First-principles data

DFT-PBEsol predicts that As at the Si position (As$_{Si}$) in Zr$_{3}$Pd$_{4}$Ge$_{2}$Si$_{2}$ (C2/m) (1 of 6 replaced) has a density of states within about 0.4 eV of the Fermi level of 0.390 states/eV per atom.